Computed values

- BiCuSeO (P4/nmm), -1.6% uniaxial strain along [100]: PBE (remark: doubtful) uniaxial stress (tension positive) -1.525 GPa
- V2Co3Cu3 (C2/m), -1.5% uniaxial strain along [001]: PBEsol (remark: doubtful) uniaxial stress (tension positive) -2.219 GPa
- TbIrSi2 (Immm), -3% uniaxial strain along [100], other dimensions held: PBE uniaxial stress (tension positive) -7.164 GPa
- BaSnHf2O6 (Amm2), +1.5% uniaxial strain along [100], other dimensions held: PBE uniaxial stress (tension positive) 3.936 GPa
- CsSnI2Br perovskite (P4/mmm), -2% uniaxial strain along [100]: PBEsol uniaxial stress (tension positive) -0.859 GPa
- Au4InBi (R3), -1.5% uniaxial strain along [0001]: PBEsol uniaxial stress (tension positive) -0.790 GPa
- TaNiAl2 (I-4m2), +3% uniaxial strain along [110]: LDA (remark: doubtful) uniaxial stress (tension positive) 6.743 GPa
- PtPdSi (F-43m), +3% uniaxial strain along [001]: rev-vdW-DF2 uniaxial stress (tension positive) -0.886 GPa
- Cs4SnPI3 (P-6m2), +0.5% uniaxial strain along [0001]: PBE+D3 uniaxial stress (tension positive) 0.221 GPa
- Ni3Cu2Al5 (P4/mmm), -1.5% uniaxial strain along [110]: PBE uniaxial stress (tension positive) -2.599 GPa
- SnGeSi2O8 (P1), +0.75% uniaxial strain along [001]: rigid-ion Morse (force field) (remark: doubtful) uniaxial stress (tension positive) 0.246 GPa
- AlF3 (Pm-3m), +3% uniaxial strain along [001], other dimensions held: SCAN uniaxial stress (tension positive) 8.911 GPa
- Hf4SnGeSi2O16 (P-4m2), +1.6% uniaxial strain along [001], other dimensions held: PBEsol uniaxial stress (tension positive) 6.204 GPa
- ordered W0.4Mo0.6N (P-6m2), +1.6% uniaxial strain along [0001]: PBE uniaxial stress (tension positive) 8.944 GPa